DFT results

crystal	case	functional	remark	result
Si_Al substitution at the Σ5 (210)[001] STGB in Cu3Au-type Al<sub>3</sub>Sc	2.68 solute atoms/nm²	r²SCAN	-	d<sub>min</sub>(Si-Al) 2.52 Å; d<sub>min</sub>(Si-Sc) 2.81 Å; extra boundary-normal displacement of the grains compared with the clean boundary (positive = expansion) -0.12 Å
Si at the Σ3(112)[1-10] symmetric tilt GB in fcc Al	substitutional at Al site, 5.12 solute atoms/nm²	r²SCAN	the solute changed the boundary's structure	d<sub>min</sub>(Si-Al) 2.61 Å; minimum Si–Si separation 2.82 Å; extra boundary-normal displacement of the grains compared with the clean boundary (positive = expansion) -0.49 Å